Calculated properties

PBEsol on HSE06 geometries gives Ga on Hf's site next to a vacancy of O in HfZrO4 (Pc) (polar orthorhombic phase, Hf and Zr in alternate (001) planes, charge -2, spin 1/2, on the O site with 2 Hf and 1 Zr at a mean 2.11 Å, about C1 symmetry, nucleus: Zr with 7 O at 2.05 to 2.30 Å, with the most spin) (remark: not checked against measurements) a quadrupole coupling eQVzz/h of ⁹¹Zr of 24.2 MHz. r2SCAN on HSE06 geometries predicts that Al on Zr's site next to Si on Zr's site in monoclinic ZrO2 (P21/c) (charge 0, spin 1/2, about C1 symmetry, nucleus: Zr with 7 O at 2.04 to 2.36 Å, 2.16 Å from the atom with the most spin) (remark: a lower, rearranged state exists) has a quadrupole coupling eQVzz/h of ⁹¹Zr of 28.8 MHz and a net spin on the atom (in its Voronoi cell) of -0.005 electrons.